Calculated properties

At the HSE06 on r²SCAN geometries level, an O atom (bonded to 1 In and 3 Zn; 3.33 Å from the defect) at an O vacancy (charge 0; the missing O was bonded to 1 In and 3 Zn; nearest metals Zn at 1.7 Å, Zn at 1.8 Å, In at 2.0 Å, Zn at 2.4 Å and In at 3.3 Å) in a-In-Zn-O (cation ratio In:Zn = 1:3) (remark: such values missed their lab check; a learned potential made the glass) shows a quadrupole coupling C_Q of ¹⁷O of 1.95 MHz. At the HSE06 on r²SCAN geometries level, an O atom (bonded to 2 Ga and 1 Zn; 2.67 Å from the defect) at interstitial H (charge -1; as H on metal; nearest metals Ga at 1.8 Å, In at 2.0 Å, Ga at 2.9 Å, In at 2.9 Å and In at 3.0 Å) in amorphous InGaZnO4 (remark: such values missed their lab check; a learned potential made the glass; usually not the lowest form at this charge) shows a quadrupole coupling C_Q of ¹⁷O of 4.03 MHz. At the r²SCAN with semicore states level, an O atom (bonded to 4 In at 2.15 to 2.18 Å) in amorphous In-Ga-Zn-O (In:Ga:Zn = 4:1:1) (defect-free, quenched sample 4) (remark: such values missed their lab check; a learned potential made the glass) shows a quadrupole coupling C_Q of ¹⁷O of 2.50 MHz. According to LAK on r²SCAN geometries, an O atom (bonded to 4 In; to 5 In without the defect; 2.76 Å from the defect) at an O vacancy holding two H (charge +2; as one H on metal and a hydroxyl; the missing O was bonded to 4 In; nearest metals In at 2.1 Å, In at 2.2 Å, In at 2.3 Å, In at 2.6 Å and In at 3.6 Å) in amorphous In-Ga oxide (In:Ga = 2:1) (remark: such values missed their lab check; a learned potential made the glass) has a quadrupole coupling C_Q of ¹⁷O of -2.14 MHz. At the LAK on r²SCAN geometries level, an O atom (bonded to 3 In and 1 Ga; 2.87 Å from the defect) at interstitial H (charge -1; as a hydroxyl; nearest metals Ga at 2.3 Å, In at 2.7 Å, Ga at 2.9 Å, In at 2.9 Å and Ga at 2.9 Å) in amorphous In-Ga-Zn oxide (In:Ga:Zn = 2:2:1) (remark: such values missed their lab check; a learned potential made the glass; metals trap two of the electrons, and in HSE06 such forms are almost never as stable as charge +1) shows a quadrupole coupling C_Q of ¹⁷O of 2.25 MHz. At the LAK on r²SCAN geometries level, an O atom (bonded to 2 In and 2 Zn; 3.50 Å from the defect) at an O vacancy holding one H (charge -1; as H on metal; the missing O was bonded to 2 In, 1 Ga and 1 Zn; nearest metals In at 1.5 Å, In at 1.8 Å, In at 2.6 Å, In at 2.8 Å and Ga at 3.4 Å) in amorphous In-Ga-Zn oxide (In:Ga:Zn = 2:3:1) (remark: such values missed their lab check; a learned potential made the glass; metals trap two of the electrons, and in HSE06 such forms are almost never as stable as charge +1; the sign means little, as η is near 1) shows a quadrupole coupling C_Q of ¹⁷O of 1.19 MHz. At the LAK on r²SCAN geometries level, an O atom (bonded to 1 In, 1 Ga and 1 Zn; 2.97 Å from the defect) at interstitial H (charge -1; as a hydroxyl; nearest metals Zn at 2.5 Å, Zn at 2.5 Å, Zn at 2.6 Å, Ga at 2.7 Å and In at 2.8 Å) in amorphous In-Ga-Zn-O (In:Ga:Zn = 1:1:2) (remark: such values missed their lab check; a learned potential made the glass; metals trap two of the electrons, and in HSE06 such forms are almost never as stable as charge +1; includes a lasting rearrangement of the glass) shows a quadrupole coupling C_Q of ¹⁷O of 4.64 MHz. According to HSE06 on r²SCAN geometries, an O atom (bonded to 4 In at 2.15 to 2.60 Å) in amorphous In2O3 (defect-free, quenched sample 1) (remark: such values missed their lab check; a learned potential made the glass) has a quadrupole coupling C_Q of ¹⁷O of 3.62 MHz. According to r²SCAN with semicore states, an O atom (bonded to 1 In and 3 Zn at 1.96 to 2.23 Å) (the lower in coupling of 2 such) in amorphous In-Zn oxide (In:Zn = 1:5) (defect-free, quenched sample 2) (remark: such values missed their lab check; a learned potential made the glass) has a quadrupole coupling C_Q of ¹⁷O of -2.99 MHz. According to r²SCAN, an O atom (bonded to 3 In and 1 Zn; 3.91 Å from the defect) at an O vacancy (charge 0; the missing O was bonded to 3 In and 1 Zn; nearest metals In at 1.7 Å, In at 2.1 Å, Zn at 2.4 Å, In at 2.7 Å and Zn at 3.1 Å) in amorphous In-Ga-Zn-O (In:Ga:Zn = 4:2:3) (remark: such values missed their lab check; a learned potential made the glass; it may ionize in a larger cell) has a quadrupole coupling C_Q of ¹⁷O of -1.07 MHz and a field-gradient asymmetry η of 0.83. According to HSE06 on r²SCAN geometries, an O atom (neighbours Ga at 1.92 Å (which has 5 O), In at 2.02 Å (5 O), In at 2.03 Å (6 O); 3.75 Å from the defect) at an O vacancy (charge 0; the missing O was bonded to 2 In, 1 Ga and 1 Zn; nearest metals Zn at 1.4 Å, In at 2.3 Å, In at 2.4 Å, Ga at 2.4 Å and Zn at 3.5 Å) in amorphous In-Ga-Zn-O (In:Ga:Zn = 2:1:1) (remark: such values missed their lab check; a learned potential made the glass; it may ionize in a larger cell) has a quadrupole coupling C_Q of ¹⁷O of 4.97 MHz and a field-gradient asymmetry η of 0.53. At the r²SCAN level, an O atom (bonded to 4 In; 3.93 Å from the defect) at interstitial H (charge -1; as a hydroxyl; nearest metals Zn at 2.4 Å, Zn at 2.5 Å, In at 2.5 Å, In at 2.9 Å and In at 3.3 Å) in amorphous In-Ga-Zn-O (In:Ga:Zn = 5:1:3) (remark: such values missed their lab check; a learned potential made the glass; it may ionize in a larger cell; metals trap two of the electrons, and in HSE06 such forms are almost never as stable as charge +1; includes a lasting rearrangement of the glass) shows a quadrupole coupling C_Q of ¹⁷O of -1.50 MHz and a field-gradient asymmetry η of 0.69. According to LAK on r²SCAN geometries, an O atom (bonded to 1 Ga and 3 Zn at 1.86 to 2.08 Å) in amorphous In-Ga-Zn-O (In:Ga:Zn = 2:1:3) (defect-free, quenched sample 1) (remark: such values missed their lab check; a learned potential made the glass) has a quadrupole coupling C_Q of ¹⁷O of 2.48 MHz. According to r²SCAN, an O atom (bonded to 1 Ga and 2 Zn; 1.90 Å from the defect) at interstitial H (charge +1; as a hydroxyl; nearest metals Zn at 2.5 Å, Zn at 2.5 Å, Zn at 2.6 Å, Zn at 2.7 Å and Ga at 3.2 Å) in amorphous In-Ga-Zn-O (In:Ga:Zn = 1:1:4) (remark: such values missed their lab check; a learned potential made the glass) has a quadrupole coupling C_Q of ¹⁷O of 2.85 MHz and a field-gradient asymmetry η of 0.48. According to HSE06 on r²SCAN geometries, an O atom (bonded to 4 Ga; 3.64 Å from the defect) at interstitial H (charge -1; as a hydroxyl; nearest metals Ga at 2.4 Å, Ga at 2.4 Å, Ga at 2.8 Å, Ga at 3.2 Å and Ga at 3.4 Å) in amorphous Ga2O3 (remark: such values missed their lab check; a learned potential made the glass; metals trap two of the electrons, and in HSE06 such forms are almost never as stable as charge +1; includes a lasting rearrangement of the glass) has a quadrupole coupling C_Q of ¹⁷O of 3.16 MHz. According to r²SCAN, an O atom (bonded to 3 In and 1 Ga; 3.40 Å from the defect) at interstitial H (charge +1; as a hydroxyl; nearest metals Ga at 2.3 Å, In at 2.5 Å, Ga at 2.7 Å, Ga at 2.8 Å and In at 3.1 Å) in amorphous In-Ga oxide (In:Ga = 1:2) (remark: such values missed their lab check; a learned potential made the glass) has a quadrupole coupling C_Q of ¹⁷O of 1.37 MHz and a field-gradient asymmetry η of 0.21. According to r²SCAN, an O atom (bonded to 1 In, 1 Ga and 1 Zn; to 2 In and 1 Ga without the defect; 2.75 Å from the defect) at an O vacancy holding two H (charge +2; as one H on metal and a hydroxyl; the missing O was bonded to 2 In, 1 Ga and 1 Zn; nearest metals Zn at 2.0 Å, Ga at 2.1 Å, In at 2.5 Å, In at 2.9 Å and Ga at 3.2 Å) in amorphous In-Ga-Zn-O (In:Ga:Zn = 1:2:1) (remark: such values missed their lab check; a learned potential made the glass) has a quadrupole coupling C_Q of ¹⁷O of 3.55 MHz and a field-gradient asymmetry η of 0.38. At the r²SCAN level, an O atom (bonded to 1 In and 2 Ga; 2.81 Å from the defect) at an O vacancy (charge +2; the missing O was bonded to 2 In and 1 Ga; nearest metals In at 2.1 Å, In at 2.4 Å, Ga at 2.6 Å, Ga at 3.6 Å and In at 3.7 Å) in a-In-Ga-O (cation ratio In:Ga = 1:1) (remark: such values missed their lab check; a learned potential made the glass; includes a lasting rearrangement of the glass) shows a quadrupole coupling C_Q of ¹⁷O of 6.39 MHz and a field-gradient asymmetry η of 0.39. According to HSE06 on r²SCAN geometries, an O atom (bonded to 4 Zn at 1.92 to 2.03 Å) in a-In-Zn-O (cation ratio In:Zn = 1:2) (defect-free, quenched sample 1) (remark: such values missed their lab check; a learned potential made the glass) has a quadrupole coupling C_Q of ¹⁷O of -1.11 MHz. According to r²SCAN, an O atom (bonded to 2 In and 2 Ga; 2.89 Å from the defect) at an O vacancy (charge +2; the missing O was bonded to 3 In; nearest metals In at 2.3 Å, In at 2.4 Å, In at 2.5 Å, In at 2.8 Å and Ga at 3.7 Å) in a-In-Ga-O (cation ratio In:Ga = 3:1) (remark: such values missed their lab check; a learned potential made the glass) has a quadrupole coupling C_Q of ¹⁷O of 3.12 MHz and a field-gradient asymmetry η of 0.86. According to LAK on r²SCAN geometries, an O atom (bonded to 4 In; to 3 In without the defect; 3.67 Å from the defect) at interstitial H (charge +1; as a hydroxyl; nearest metals Zn at 2.6 Å, In at 2.7 Å, Zn at 2.8 Å, In at 2.9 Å and In at 3.2 Å) in a-In-Zn-O (cation ratio In:Zn = 5:1) (remark: such values missed their lab check; a learned potential made the glass) has a quadrupole coupling C_Q of ¹⁷O of 3.68 MHz. At the HSE06 on r²SCAN geometries level, an O atom (bonded to 3 In and 1 Zn at 1.98 to 2.24 Å) in a-In-Zn-O (cation ratio In:Zn = 1:1) (defect-free, quenched sample 1) (remark: such values missed their lab check; a learned potential made the glass; the sign means little, as η is near 1) shows a quadrupole coupling C_Q of ¹⁷O of -2.25 MHz. At the r²SCAN level, an O atom (bonded to 4 In; 3.82 Å from the defect) at interstitial H (charge +1; as a hydroxyl; nearest metals In at 2.6 Å, Zn at 2.6 Å, In at 2.7 Å, In at 3.1 Å and In at 3.2 Å) in a-In-Zn-O (cation ratio In:Zn = 2:1) (remark: such values missed their lab check; a learned potential made the glass; includes a lasting rearrangement of the glass; the sign means little, as η is near 1) shows a quadrupole coupling C_Q of ¹⁷O of -2.09 MHz and a field-gradient asymmetry η of 0.92. According to LAK on r²SCAN geometries, an O atom (bonded to 3 Ga and 1 Zn at 1.88 to 2.11 Å) in amorphous In-Ga-Zn-O (In:Ga:Zn = 1:4:1) (defect-free, quenched sample 1) (remark: such values missed their lab check; a learned potential made the glass) has a quadrupole coupling C_Q of ¹⁷O of -1.81 MHz. According to HSE06 on r²SCAN geometries, an O atom (bonded to 4 In; 3.44 Å from the defect) at an O vacancy (charge 0; the missing O was bonded to 2 In and 1 Ga; nearest metals In at 1.7 Å, In at 1.8 Å, Ga at 2.2 Å, In at 3.6 Å and Zn at 3.8 Å) in amorphous In-Ga-Zn oxide (In:Ga:Zn = 10:1:1) (remark: such values missed their lab check; a learned potential made the glass; it may ionize in a larger cell) has a quadrupole coupling C_Q of ¹⁷O of -3.26 MHz. At the LAK on r²SCAN geometries level, an O atom (bonded to 3 Ga and 1 Zn; 3.77 Å from the defect) at an O vacancy holding two H (charge +2; as one H on metal and a hydroxyl; the missing O was bonded to 1 In, 1 Ga and 2 Zn; nearest metals Ga at 1.7 Å, Zn at 2.1 Å, Zn at 2.3 Å, In at 2.8 Å and Ga at 3.5 Å) in amorphous In-Ga-Zn-O (In:Ga:Zn = 1:3:2) (remark: such values missed their lab check; a learned potential made the glass) shows a quadrupole coupling C_Q of ¹⁷O of 3.29 MHz. According to LAK on r²SCAN geometries, an O atom (bonded to 3 Ga; 3.54 Å from the defect) at interstitial H (charge -1; as a hydroxyl; nearest metals Ga at 2.6 Å, Ga at 2.6 Å, Ga at 2.7 Å, Ga at 2.8 Å and Ga at 2.8 Å) in a-In-Ga-O (cation ratio In:Ga = 1:5) (remark: such values missed their lab check; a learned potential made the glass; metals trap two of the electrons, and in HSE06 such forms are almost never as stable as charge +1; includes a lasting rearrangement of the glass) has a quadrupole coupling C_Q of ¹⁷O of 4.42 MHz. According to LAK on r²SCAN geometries, an O atom (bonded to 2 Ga and 1 Zn; 3.45 Å from the defect) at an O vacancy holding two H (charge 0; as two H on metals; the missing O was bonded to 2 Ga and 1 Zn; nearest metals Ga at 1.8 Å, Zn at 1.9 Å, Ga at 2.2 Å, Zn at 3.2 Å and Ga at 3.2 Å) in amorphous Ga-Zn oxide (Ga:Zn = 1:1) (remark: such values missed their lab check; a learned potential made the glass) has a quadrupole coupling C_Q of ¹⁷O of 5.67 MHz. According to HSE06 on r²SCAN geometries, an O atom (bonded to 2 Ga at 1.76 to 1.80 Å) in amorphous In-Ga-Zn oxide (In:Ga:Zn = 1:3:6) (defect-free, quenched sample 1) (remark: such values missed their lab check; a learned potential made the glass; the sign means little, as η is near 1) has a quadrupole coupling C_Q of ¹⁷O of -5.30 MHz.